Computed values

BaLa2TiO6 (space group R3, No. 146) / r2SCAN / formation energy from the elements -3.4 eV per atom
TiFeO3 (space group Amm2, No. 38) / optB88-vdW (remark: doubtful: it includes the strain energy of another functional's geometry) / formation energy from the elements -2.2 eV per atom [observed: TiFeO3 (ilmenite, R-3): formation enthalpy -1231.2 kJ/mol, or -2.5522 eV/atom (298.15 K)]
ZrTeH2 (space group R-3m) / r²SCAN+rVV10 / formation energy from the elements -0.7 eV per atom
In4BAs5 (space group Imm2, No. 44) / PBEsol / formation energy from the elements 0.0 eV per atom